Simulation summary

Y5CSe4 (I4/m) by r²SCAN -> plasma frequency 4.34 eV, rms band velocity at the Fermi level 6.16 ×10⁵ m/s, ρ·λ 16.7 ×10⁻¹⁶ Ω m², lowest free-carrier plasma energy 4.05 eV, maximum plasma frequency 4.85 eV, figure of merit ρλ along the optimal transport axis 14.7 ×10⁻¹⁶ Ω m²
Nb$_6$LaKCl$_{18}$ (R3, No. 146) by r2SCAN+rVV10 -> average Bader volume of K 22.5 Å^3, average Bader volume of La 20.8 Å^3, average Bader volume of Nb 13.7 Å^3, average Bader volume of Cl 27.7 Å^3
Y$_2$LaSb$_2$ (P4/mbm, No. 127) by r2SCAN+rVV10 -> DOS at E$_F$ 0.38 per eV per atom
GaRh$_6$Sc$_5$ (Immm, No. 71) by r²SCAN -> unscreened plasma energy of the conduction electrons 3.23 eV, unscreened plasma energy (minimum over polarisation directions) 3.03 eV, lowest plasmon energy 12.21 eV, plasmonic quality factor −ε$_1$/ε$_2$ at 633 nm 0.33, total solar absorptance of an opaque surface 43 %, visible light transmission (VLT) through a 10 nm film 40 %